DFT results

formula	symmetry	theory	enthalpy of formation [eV/atom]
Cd3MgPd6Si2	R3m	PET-MAD-S 1.6 (machine-learned potential)	-0.54